{"formula": "NH on Ru(0001) bearing a (2×2) quarter layer of O at hcp sites", "case": "associative (non-dissociative) adsorption at 0.99 nm⁻²", "xc": "vdW-DF2", "shortest bond from adsorbate N to surface Ru [Å]": 2.04}